Simulation summary

| compound | system | theory | remark | mean energy of the minority-spin V d level in the conduction band (above the valence band edge) [eV] | bottom of the minority-spin V d level in the conduction band (above the valence band edge) [eV] | top of the minority-spin V d level in the conduction band (above the valence band edge) [eV] | filling of the minority-spin V d level in the conduction band [%] | share on V of the minority-spin V d level in the conduction band [%] |
|---|---|---|---|---|---|---|---|---|
| c-Ge (Fd-3m) containing 1.4×10²¹ V atoms per cm³ on lattice sites (3.12 at.%) | periodic array of neutral dopants, at the undoped r2SCAN lattice, no spin-orbit coupling, conduction band edge taken at L | LAK on r²SCAN geometries | not checked against measurements | 2.38 | 1.37 | 3.70 | 0.0 | 37 |
| 4H-SiC:V (P63mc, [V] = 3.0×10²¹ cm⁻³, 6.25% of Si sites) | periodic array of neutral dopants, site beside 4 C (quasi-cubic), at the undoped r2SCAN lattice, no spin-orbit coupling | LAK on r²SCAN geometries | not checked against measurements | 3.72 | 2.94 | 5.95 | 0.0 | 67 |